Calculated properties

cubic boron nitride, carbon–silicon defect pair (C$_{N}$–Si$_{B}$), net charge 0 e | DFT-r2SCAN (remark: such values missed their lab check, which had only other elements) | ΔE$_B$(B 1s) relative to the perfect crystal (initial state, mean of 3 atoms 2.0 Å from the defect centre): -0.96 eV | ΔE$_B$(B 1s) relative to the perfect crystal (initial state, mean of 2 atoms 3.3 Å from the defect centre): 0.25 eV